Q: What does MACE-MPA-0 (machine-learned potential) give for NiIrGe2 in Pmc21 (1 + 1 superlattice)?
A: The polycrystalline shear modulus in the Voigt-Reuss-Hill approximation is 62.22 GPa, the Hill-averaged Young's modulus is 163.8 GPa, the highest Gamma-point phonon wavenumber of the calculated cell is 248.1 cm⁻¹, the polycrystalline Poisson's ratio ν (Hill average) is 0.316, the isotropic aggregate VP is 4.559 km s⁻¹ and the S-wave velocity of the polycrystalline material is 2.365 km s⁻¹.

Q: What does rVV10 give for a nanosheet of Mn2SSe2 (two layers, turned 180°, Se over S)?
A: The density of electronic states g(E) within roughly 0.2 eV on either side of the Fermi level is 0.497 states/eV per atom, the spin polarisation near the Fermi level is 25.87 %, the largest local spin magnetic moment μ_spin is 3.723 μ_B and the interlayer binding energy of the bilayer is 0.456 J/m^2.

Task: estimate the GGA-PBEsol result for TaAlSi in Pmn21 (2 + 2 superlattice).
Answer: density of electronic states g(E) within roughly 0.4 eV on either side of the Fermi level 0.361 states/eV per atom

Q: What does r²SCAN give for zinc-blende SiGe?
A: The polycrystalline shear modulus in the Voigt-Reuss-Hill approximation is 64.31 GPa, the Hill-averaged Young's modulus is 154.0 GPa, the elastic stiffness constant C11 is 149.1 GPa, the elastic stiffness constant C12 is 52.79 GPa, the elastic stiffness constant C44 is 78.07 GPa and the polycrystalline Poisson's ratio ν (Hill average) is 0.198.

Q: What does GGA-PBEsol give for Ta4Mn3Fe in Pmmm?
A: The computed band gap is 0.00 eV.

Q: What does GGA-PBEsol give for CsRhS2 in R-3m?
A: The CBM effective mass is 0.36 mₑ.

Task: estimate the HSE result for Y4GePTe2 in Cmmm.
Answer: computed band gap 0.00 eV

Task: estimate the DFT-LDA result for NbAlCo4 in F-43m (1 + 1 superlattice) (remark: doubtful: it includes the strain energy of another functional's geometry).
Answer: formation energy from the elements -0.32 eV atom⁻¹

Task: estimate the HSE result for CsRb3Pt2Bi2Sb2 in Cm (2 + 2 superlattice).
Answer: calculated density 6.210 g/cm³, nearest-neighbor distance averaged over all atoms 3.048 Å, lattice parameter a 14.60 Å, unit cell dimension b 7.593 Å, cell length c 13.90 Å and ∠(a, c) of the conventional cell 90.01 °

Task: estimate the rMS-RPBEl result for HfTiGe4 in Amm2 (remark: doubtful: it includes the strain energy of another functional's geometry).
Answer: formation energy from the elements -0.50 eV atom⁻¹

Task: estimate the SevenNet-l3i5 (machine-learned potential) result for CoNiAlSi2 in P2/c (2 + 2 superlattice).
Answer: polycrystalline shear modulus in the Voigt-Reuss-Hill approximation 39.60 GPa, Hill-averaged Young's modulus 108.3 GPa, polycrystalline Poisson's ratio ν (Hill average) 0.368, isotropic aggregate VP 5.994 km s⁻¹, S-wave velocity of the polycrystalline material 2.743 km s⁻¹ and Debye temperature (elastic) 394.8 K

Q: What does EAM (force field) give for Ni6CuAu in P2/c (2 + 2 superlattice)?
A: The polycrystalline shear modulus in the Voigt-Reuss-Hill approximation is 63.92 GPa, the Hill-averaged Young's modulus is 168.9 GPa, the polycrystalline Poisson's ratio ν (Hill average) is 0.321, the isotropic aggregate VP is 4.723 km s⁻¹, the S-wave velocity of the polycrystalline material is 2.425 km s⁻¹ and the Debye temperature (elastic) is 356.2 K.

Q: What does RPA@r2SCAN give for LiSeAsS in Pm (remark: doubtful: it includes the strain energy of another functional's geometry)?
A: The formation energy from the elements is -0.72 eV atom⁻¹.

Task: estimate the r²SCAN result for Ti2AlInN in P2/c (2 + 2 superlattice).
Answer: density of electronic states g(E) within roughly 0.4 eV on either side of the Fermi level 0.481 states/eV per atom

Task: estimate the LDA+SOC result for LaGaSe2 in Pmn21.
Answer: computed band gap 1.56 eV

Task: estimate the PBEsol+DMFT result for La2FeRuGe2 in P-4m2 (1 + 1 superlattice).
Answer: largest lasting magnetic moment of any d shell in the paramagnetic regime 0.555 μ_B, largest instantaneous d-shell moment m_inst 1.860 μ_B and quasi-particle mass in units of the bare band mass 1.294

Q: What does r²SCAN give for Ca2PdIrIn in Pmmm (1 + 1 superlattice)?
A: The V/N is 22.6 A^3/atom.

Q: What does r²SCAN give for Cr3Sn in Pm-3n?
A: The formation energy from the elements is 0.49 eV atom⁻¹.

Q: What does HSE give for LaYCd6 in P4/mmm (1 + 1 superlattice)?
A: The computed band gap is 0.00 eV.

Task: estimate the PET-OMat-S (machine-learned potential) result for Zr4Co4NiPd in Pmmn (2 + 2 superlattice).
Answer: V/N 15.6 A^3/atom

Task: estimate the r²SCAN result for AgCuAlGaSe2Te2 in C2 (1 + 1 superlattice).
Answer: CBM effective mass 0.12 mₑ

Task: estimate the PET-OMat-S (machine-learned potential) result for Ir2NiPtCu6 in Pm.
Answer: V/N 12.9 A^3/atom

Q: What does EAM (force field) give for Ni2ZrTi in Pm (3 + 3 superlattice) (remark: doubtful: it relaxed to a cell whose proportions differ from the given one's by over 8%)?
A: The V/N is 15.0 A^3/atom.

Task: estimate the DFT-LDA result for a nanosheet of Ni2AsSe2 (two layers, parallel, Se over Se).
Answer: work function 5.39 eV

Task: estimate the r²SCAN result for NdPt2Ge2 in I4/mmm (remark: doubtful: the cell isn't fully relaxed).
Answer: V/N 19.4 A^3/atom

Q: What does BEEF-vdW give for La2PdPtGa2N2 in P21/m (2 + 2 superlattice)?
A: The density of electronic states g(E) within roughly 0.4 eV on either side of the Fermi level is 0.357 states/eV per atom.

Q: What does OFR2 give for TaTiNb4Mo6 in Cmmm (1 + 1 superlattice)?
A: The density of electronic states g(E) within roughly 0.4 eV on either side of the Fermi level is 0.917 states/eV per atom.

Task: estimate the PBEsol+DMFT result for B2 VRu.
Answer: computed band gap 0.00 eV
Experiment gives it a band gap of 0 eV (CsCl type, a metal, no gap).

Q: What does DFT-LDA give for Y2CdZn in Pmma?
A: The density of electronic states g(E) within roughly 0.4 eV on either side of the Fermi level is 0.934 states/eV per atom.

Task: estimate the GGA-PBEsol result for Ba2Cu2BiAs in P-6m2 (1 + 1 superlattice).
Answer: computed band gap 0.00 eV

Q: What does GGA-PBEsol give for UCo4Sn in F-43m?
A: The formation energy from the elements is -0.13 eV atom⁻¹.

Task: estimate the GGA-PBEsol result for B2AsP in Pmc2_1.
Answer: formation energy from the elements -0.21 eV atom⁻¹